DFT results

Q: What does DFT (PBEsol) give for tetragonal YNbO₄ [I4₁/a, no. 88] (pressurized to 5 GPa)?
A: The enthalpy relative to the P-4m2 phase is -187.4 meV per atom.